Simulation summary

r²SCAN predicts that Cd2SnSSe2 (space group No. 156) (on the lattice of Cd2ZnSSe2) has a frequency of the lowest Γ-point optical mode (negative values denote imaginary frequencies) of -48.91 cm⁻¹.

r²SCAN gives SrRuTeO6 (space group P312) (-1.6% uniaxial strain along [0001]) a frequency of the lowest Γ-point optical mode (negative values denote imaginary frequencies) of 129.5 cm⁻¹.

SOGGA predicts that Na2CdSTe (space group No. 156) (+1.12% shear strain between [1-100] and [0001]) has a frequency of the lowest Γ-point optical mode (negative values denote imaginary frequencies) of 79.96 cm⁻¹.

MACE-MPA-0 (machine-learned potential) gives Mo2AlRh (space group No. 139) a frequency of the lowest Γ-point optical mode (negative values denote imaginary frequencies) of 84.89 cm⁻¹.

r²SCAN predicts that Ba4SeTe3 (space group Cmmm) has a frequency of the lowest Γ-point optical mode (negative values denote imaginary frequencies) of 44.76 cm⁻¹.

r²SCAN predicts that cubic NbC (+1.5% uniaxial strain along [111]) has a frequency of the lowest Γ-point optical mode (negative values denote imaginary frequencies) of 500.1 cm⁻¹.

LDA predicts that antiperovskite Sc3TlC has a frequency of the lowest Γ-point optical mode (negative values denote imaginary frequencies) of 119.9 cm⁻¹.

PBEsol gives In4BP5 (space group No. 160) a frequency of the lowest Γ-point optical mode (negative values denote imaginary frequencies) of 38.83 cm⁻¹.